Simulation summary

TiN, -2% [001] uniaxial strain; PBE+D3(BJ)-ATM; lowest q = 0 optical phonon frequency ν_opt (minus sign if imaginary): 521.9 1/cm
PbZnS2 in #166, (0001)-plane biaxial strain: -4.5%; rev-vdW-DF2; hole conductivity effective mass (directional harmonic mean): 0.389 m0; energy relative to the unstrained structure: 31.06 meV atom⁻¹; half-trace of the in-plane stress tensor (compression negative): -4.587 GPa